Computed values

α-cristobalite SiO2(101) with 4.9 single silanols per nm², reaction O-SiH2(NMe2)* + H2O → O-SiH2(OH)* + HNMe2 (co-reactant's ligand exchange; following O-H* + SiH2(NMe2)2 → O-SiH2(NMe2)* + HNMe2; the grafted Si is bonded to one O of the surface), 1.63 nm² cell; transition-state theory on HSE06-D3(BJ)//r²SCAN+rVV10 with a CCSD(T) cluster correction (remark: r2SCAN+rVV10 missed its lab check on barriers); base-10 logarithm of the forward reaction rate constant (s⁻¹) from the adsorbed complex at 300 °C: 4.9; base-10 logarithm of the forward reaction rate constant (s⁻¹) from the adsorbed complex at 400 °C: 5.8
otherwise H-terminated Ge(001)-(2×1), reaction Ga(C2H5)2* → GaH(C2H5)* + C2H4(g) (β-hydride elimination; the group's β H atom goes to the Ga atom that bore the alkyl) at the two atoms of one dimer (Ge-Ga(C2H5)2 and Ge-H), surface supercell of 2.56 nm²; transition-state theory on rev-vdW-DF2//r²SCAN+rVV10 (remark: not checked against measurements; the products lie above the transition state); log10 of the rate constant in s⁻¹ at 300 °C: 2.1; log10 of the rate constant in s⁻¹ at 400 °C: 3.7; log10 of the rate constant in s⁻¹ at 500 °C: 4.9
Si3N4 (amorphous, surface F: 4.3 nm⁻², surface NH: 4.3 nm⁻²), etch step (*N)3SiF + Cl(g) → (*N)2SiClF + *N• (Cl• breaking the Si-N back bond, from the Si side), initial-state d(Si–F) = 1.58 Å, d(Si–N) = 1.73, 1.77, 1.80 Å, broken bond 1.80 Å, 1.16 nm² surface cell; transition-state theory on r²SCAN+rVV10 (remark: this method missed its lab check on barriers; a barrierless path may exist; a lower path may exist; for an etchant aimed at that atom, though a free one may go elsewhere; its edge-sharing tetrahedra may be unusually reactive; one patch of a glass that a learned potential made; one site of one small amorphous model; semilocal DFT tends to lower or remove radicals' barriers; the surface is metastable, as it has a lower form); log10 k (k in s⁻¹, reaction from the adsorbed state, 25 °C): 5.3; log10 k (k in s⁻¹, reaction from the adsorbed state, 250 °C): 8.6; log10 k (k in s⁻¹, reaction from the adsorbed state, 600 °C): 10.4